Computed values

Task: estimate the DFT-r2SCAN result for O6 Se1 Sm2 in No. 14.
Answer: CBM effective mass 1.10 mₑ

Task: estimate the r2SCAN+rVV10 result for KAuPuSe₃ (potassium gold plutonium selenide) in No. 63.
Answer: CBM effective mass 8.80 mₑ

Q: What does DFT-r2SCAN give for Ba₄Ru₃O₁₀ (barium ruthenium oxide) in No. 64?
A: The CBM effective mass is 11.00 mₑ.

Task: estimate the DFT-r2SCAN result for ScAlCr₂S₆ (scandium aluminum chromium sulfide) in No. 146.
Answer: CBM effective mass 1.00 mₑ

Task: estimate the r2SCAN+rVV10 result for C₁₄H₁₈Cl₂N₆O₆Pd in No. 2.
Answer: CBM effective mass 10.00 mₑ

Task: estimate the DFT-r2SCAN result for uranyl oxide in No. 141.
Answer: CBM effective mass 11.00 mₑ

Task: estimate the r2SCAN+U result for Ni3 O24 P6 Sn2 Ti1 in No. 146.
Answer: CBM effective mass 14.00 mₑ

Q: What does r2SCAN+rVV10 give for NaTl2RuCl6 in Fm-3m?
A: The CBM effective mass is 1.70 mₑ.

Task: estimate the DFT-r2SCAN result for K2CdPu3O12 in P2/c.
Answer: CBM effective mass 5.80 mₑ

Q: What does DFT-r2SCAN give for LiPaVO₅ (lithium protactinium vanadium oxide) in No. 15?
A: The CBM effective mass is 2.90 mₑ.

Q: What does DFT-r2SCAN give for FeV₂Se₄ (iron vanadium selenide) in No. 8?
A: The CBM effective mass is 1.90 mₑ.

Q: What does r2SCAN+rVV10 give for Ba1 S4 Si1 Sr1 in No. 11?
A: The CBM effective mass is 1.10 mₑ.